DFT results

vdW-DF-cx run on GaNiW4C2 in P-6m2, #187, in the V4NiGaC2 lattice finished: density of electronic states g(E) within roughly 0.2 eV on either side of the Fermi level = 0.747 states/eV per atom